DFT results

* Ti2N2O (Cmc2_1): DFT-PBEsol shear modulus (Hill average) 28.06 GPa, Young's modulus (Hill average) 77.09 GPa